1. AbC AcB-stacked antiparallel heterobilayer of CdI2-type ZnBr2 (top) and HfSe2 (bottom), anion positions in capital letters, lowest plane first, strained to remove the lattice mismatch: optB86b-vdW (remark: not checked against measurements; sensitive to the choice of valence shells) interlayer spacing between the facing atomic planes 3.160 Å
2. bare monoclinic-phase HfO2 (001) substrate, surface Hf atom (bonded to 6 O; 0.8 Å below the adsorbate-free surface's top heavy atom) beside intact adsorbed CO, surface concentration Γ = 0.95 nm⁻²: r2SCAN on r2SCAN+rVV10 geometries (remark: the surface is metastable, as it has a lower form; a bond of the surface opens) Bader charge of Hf (ground state) 2.64 e, Bader charge of Hf (with the core hole, counting its charge) 2.77 e
3. a-InGaZnO (In:Ga:Zn = 3:1:1), In atom (neighbours O at 2.05, 2.09, 2.15 and 2.18 Å; H at 1.81 Å; nearest metal Zn at 3.08 Å; 1.81 Å from the defect) at interstitial H (charge -1; as H on metal; nearest metals In at 1.8 Å, In at 1.9 Å, In at 3.1 Å, In at 3.3 Å and Ga at 3.4 Å): HSE06 ΔSCF on r2SCAN geometries (remark: not checked against measurements; a learned potential made the glass; usually not the lowest form at this charge; without the cell's charged background, about 0.2 eV higher per unit of positive charge) core-level In 3d binding-energy shift (relative to its element's mean in the defect-free film) -0.31 eV
4. a free-standing (100) film of 6 cation layers cut from α-PbO2-type (Pbcn) GeO2, indexed on a 4.3 × 5.3 × 4.8 Å cell, with 3 H2O taken up on each face per 25 Å² cell: PBEsol on r2SCAN+rVV10 geometries (remark: not checked against measurements) energy relative to the bulk rutile (P42/mnm) phase and free H2O at 0 K -116.3 meV per cation, energy of the crystal that it was cut from relative to the bulk rutile (P42/mnm) phase 98.0 meV per cation
5. Mo substituting for Si at the Σ5 (310)[001] symmetric tilt grain boundary in fluorite CoSi2, one solute atom per 0.89 nm²: r²SCAN (remark: not checked against measurements; the fracture surfaces are metastable; the host has moments that may be an artifact) Rice-Wang change in the work of separation per solute atom (negative if embrittling) (solute at its most stable site on either fracture surface) -1.12 eV, change in the work of separation per area (solute at its most stable site on either fracture surface) -0.20 J/m², free-surface segregation energy from a substitutional site in bulk CoSi2 (negative if bound) (solute at its most stable site on either fracture surface) -2.02 eV
6. theta-aluminum oxide [C2/m], defect pair of interstitial hydrogen and a substitutional magnesium impurity at the aluminum site, charge -1, spin 1/2, on the Al site with 6 O at a mean 1.93 Å, about C1 symmetry, nucleus: Mg with 6 O at 1.97 to 2.12 Å, part of the defect, 2.52 Å from the atom with the most spin: PBEsol on HSE06 geometries (remark: this charge is never the stable one) quadrupole coupling eQVzz/h of ²⁵Mg 5.19 MHz, net spin on the atom (in its Voronoi cell) -0.001 electrons
7. ruthenium metal [P63/mmc], (0001) cleavage with Mn replacing Ru atoms at the fracture plane, Mn areal density 3.95 nm⁻², i.e. 1 per 4 in-plane primitive cells, uncharged cell, interlayer spacing 2.13 Å at the cut: PBEsol on rescaled r2SCAN geometries (remark: not checked against measurements) relaxed work of separation (both faces together) 6.06 J/m²
8. 4H-silicon carbide, defect pair of interstitial nitrogen and a substitutional titanium impurity at the silicon site, 4H polytype, charge 0, spin 1/2, on the quasi-cubic site of Si, about Cs symmetry, nucleus: C with 1 N at 1.34 Å, 2 Si at 1.85 Å and 1 Ti at 2.05 Å, 1.34 Å from the atom with the most spin: r2SCAN on HSE06 geometries net spin on the atom (in its Voronoi cell) 0.138 electrons